When Y2O3 (Ia-3) is measured, the electron affinity is 1.84 eV.
Q: What does GGA-PBEsol give for the (010) face of yttria in Pccn (film thickness 6.1 Å)?
A: The E_vac − E_CBM is 3.1 eV.

Q: What does GGA-PBE give for a sheet of HfSSe in Cm (2 layers) (remark: doubtful)?
A: The E_vac − E_CBM is 5.2 eV.

Task: estimate the GGA-PBEsol result for the (11-20) face of CdPbTe2 in R-3m (film thickness 8.8 Å).
Answer: E_vac − E_CBM 4.2 eV

Q: What does RPBE give for the (11-20) face of yttrium orthoaluminate in R-3c (film thickness 5.3 Å)?
A: The E_vac − E_CBM is 1.9 eV.

In experiments on CuGaSe2 (I-42d), the electron affinity is 4 eV.
Q: What does GGA-PBE give for the (110) face of chalcopyrite copper gallium selenide (film thickness 8.1 Å)?
A: The E_vac − E_CBM is 4.2 eV.

Q: What does PBE0@PBE give for the (0001) face of alpha-quartz germania (film thickness 9.5 Å)?
A: The E_vac − E_CBM is 3.8 eV.

Q: What does HSE06 give for the (11-20) face of Al2PSb in R3m (film thickness 10.3 Å)?
A: The E_vac − E_CBM is 4.4 eV.

Task: estimate the GGA-PBEsol result for the (11-20) face of HgSe2Zn in P3m1 (film thickness 6.2 Å).
Answer: E_vac − E_CBM 4.2 eV

Task: estimate the r²SCAN result for the (10-10) face of wurtzite cadmium(II) oxide (film thickness 9.3 Å).
Answer: E_vac − E_CBM 5.1 eV

Measurements on GeTe (R3m) find an electron affinity of 4.2 eV (2e+20 carriers per cm³, from Al-Al2O3-GeTe junction, tunnelling).
Q: What does GGA-PBEsol give for the (11-20) face of alpha-germanium monotelluride (film thickness 12.5 Å)?
A: The E_vac − E_CBM is 4.1 eV.

Q: What does LDA give for a sheet of 3R-WS2 in R3m (3 layers) (remark: doubtful)?
A: The E_vac − E_CBM is 4.1 eV.

Q: What does LDA give for the (010) surface of GeSi2N4 in P21/m (4.5 Å film)?
A: The E_vac − E_CBM is 5.6 eV.

In the lab, TiO2 (rutile, P42/mnm) shows an electron affinity of 3.9 eV (approximate).
Task: estimate the GGA-PBEsol result for the (001) face of rutile (titania) (film thickness 8.9 Å).
Answer: E_vac − E_CBM 4.0 eV

Task: estimate the LDA result for the (100) surface of LiBeAs in P4/nmm (9.4 Å film).
Answer: E_vac − E_CBM 3.4 eV

Task: estimate the LDA result for the (110) face of Pb3SSeTe in I4mm (film thickness 9.3 Å).
Answer: E_vac − E_CBM 4.0 eV

Task: estimate the GGA-PBEsol result for the (11-20) surface of CaCuAlSb2 in P3m1 (4.4 Å film).
Answer: E_vac − E_CBM 3.4 eV

Q: What does LDA give for the (100) surface of Ga2NP in Pmn21 (7.0 Å film)?
A: The E_vac − E_CBM is 4.0 eV.

Q: What does r²SCAN+rVV10 give for an ultrathin sheet of Bi3S6Sb5Se6 (remark: doubtful)?
A: The E_vac − E_CBM is 4.6 eV.

Task: estimate the r²SCAN+D3(BJ) result for the (100) face of Al2AsGaSb2 in Imm2 (film thickness 10.7 Å).
Answer: E_vac − E_CBM 4.2 eV

Measurements on Ta2O5 (phase not stated) find an electron affinity of 3.3 eV.
Task: estimate the r²SCAN result for the (010) surface of Ta2O5 in Pmmn (6.5 Å film).
Answer: E_vac − E_CBM 3.5 eV

Q: What does PBE+D3(BJ) give for the (11-20) face of AlAs2Ga2P in P3m1 (film thickness 5.9 Å)?
A: The E_vac − E_CBM is 4.9 eV.

Q: What does GGA-PBEsol give for the (11-20) surface of Al2B3As5 in R3m (7.2 Å film)?
A: The E_vac − E_CBM is 4.6 eV.

Q: What does r²SCAN+rVV10 give for an ultrathin sheet of GST124 in R3m (1L nanosheet) (remark: doubtful)?
A: The E_vac − E_CBM is 4.7 eV.

Task: estimate the revPBE+D3(BJ) result for an ultrathin sheet of SSeSn in C2/m (2L).
Answer: E_vac − E_CBM 5.1 eV

Experimentally, MoS2 (P63/mmc) has an electron affinity of 4 eV.
Task: estimate the r²SCAN result for an ultrathin sheet of rhombohedral molybdenum disulphide (1L nanosheet).
Answer: E_vac − E_CBM 4.2 eV

Task: estimate the HSE06@PBE result for the (001) face of hafnium germanate in I41/a (film thickness 10.5 Å).
Answer: E_vac − E_CBM 3.3 eV

Q: What does r²SCAN give for the (11-20) face of Ge2SbV in R3m (film thickness 3.6 Å)?
A: The E_vac − E_CBM is 4.5 eV.

Q: What does PBE+D3 give for a (110) surface slab of indium(III) antimonide (roughly 9 Å in thickness, outermost Sb sites occupied by P)?
A: The E_vac − E_CBM is 4.4 eV.

Experiment gives ZrO2 (phase not stated) an electron affinity of 2.4 eV.
Task: estimate the r²SCAN result for the (100) face of zirconium dioxide in Pca21 (film thickness 7.9 Å).
Answer: E_vac − E_CBM 3.5 eV

Task: estimate the GGA-PBE result for the (11-20) surface of NaBeAs in P63/mmc (5.7 Å film).
Answer: E_vac − E_CBM 3.2 eV

Task: estimate the PBE+D3 result for the (110) face of rock-salt lithium chloride in Fm-3m (film thickness 3.6 Å).
Answer: E_vac − E_CBM 1.8 eV

Q: What does r²SCAN give for an ultrathin sheet of STeW in P-3m1 (5L) (remark: doubtful)?
A: The E_vac − E_CBM is 4.8 eV.